{"formula": "Rb2PuO2Cl4", "sg": "C2/m", "case": "+2.4% biaxial strain in the (001) plane", "xc": "HSE06 hybrid DFT", "calculated band gap [eV]": 2.90}